Calculations on one Sc atom on free-standing monolayer 1T-HfSe2 with two Se vacancies, one in each face and as close as they can be (at the transition state for passing through) with r2SCAN+rVV10 (remark: the spin state depends on the k-mesh) yield a Hirshfeld moment of Sc of 0.39 μB and a net spin moment of 1 μB.